First-principles data

PBEsol gives LaGaTeS (Pm) a transverse speed of sound in a polycrystal of 2.275 km/s and an elastic Debye temperature of 257.4 K.

PET-OMAD-S (machine-learned potential) predicts that MgZn3Cd2S2Se4 (Cm) has a transverse speed of sound in a polycrystal of 2.074 km/s and an elastic Debye temperature of 241.6 K.

PET-OMat-S (machine-learned potential) predicts that orthorhombic Co2 Cu2 Fe2 Ge3 Sn1 (Pmm2, No. 25) has a transverse speed of sound in a polycrystal of 2.967 km/s and an elastic Debye temperature of 410.5 K.

PET-OMat-S (machine-learned potential) predicts that orthorhombic Ag6 Hf3 Ti1 Zr2 (Cmm2, No. 35) has a transverse speed of sound in a polycrystal of 2.170 km/s and an elastic Debye temperature of 268.4 K.

MACE-MPA-0 (machine-learned potential) predicts that orthorhombic Cr1 Fe10 V3 (Amm2, No. 38) has a transverse speed of sound in a polycrystal of 3.424 km/s and an elastic Debye temperature of 495.4 K.

PET-OMat-S (machine-learned potential) predicts that rhombohedral Fe3 Ge3 Mn2 (R-3m, No. 166) has a transverse speed of sound in a polycrystal of 3.261 km/s and an elastic Debye temperature of 478.4 K.

SevenNet-l3i5 (machine-learned potential) predicts that orthorhombic Co1 Eu2 Ru3 Si4 (C222, No. 21) has a transverse speed of sound in a polycrystal of 2.737 km/s and an elastic Debye temperature of 352.4 K.

r2SCAN gives orthorhombic Ba1 Cu2 Ge6 Sr1 (Amm2, No. 38) a transverse speed of sound in a polycrystal of 2.439 km/s and an elastic Debye temperature of 294.8 K.

MACE-MPA-0 (machine-learned potential) gives monoclinic Co5 Ta5 Ti1 W1 (Cm, No. 8) (remark: not the ground state; doubtful: it relaxed to a cell whose proportions differ from the given one's by over 8%) a transverse speed of sound in a polycrystal of 2.024 km/s and an elastic Debye temperature of 278.7 K.

r2SCAN gives monoclinic Au1 Pt2 Zn1 (C2/c, No. 15) a transverse speed of sound in a polycrystal of 1.343 km/s and an elastic Debye temperature of 182.4 K.

Stillinger-Weber (force field) predicts that Hg8Se3STe4 (C2) has a transverse speed of sound in a polycrystal of 1.425 km/s and an elastic Debye temperature of 152.8 K.

MACE-MPA-0 (machine-learned potential) predicts that monoclinic Ca4 Co1 Ir1 Ru2 Sn8 (Cm, No. 8) has a transverse speed of sound in a polycrystal of 2.015 km/s and an elastic Debye temperature of 238.3 K.